Computed values

HCOOH* → CHOH* + O* on Ru(0001) precovered with 5.9 Cl/nm², 1.02 nm² cell | r2SCAN+rVV10//rev-vdW-DF2 (remark: the same calculation in rev-vdW-DF2 missed its lab check on clean surfaces' barriers; any barrier to entering the layer is left out) | energy of the activated complex relative to the reactant in the gas phase 0.02 eV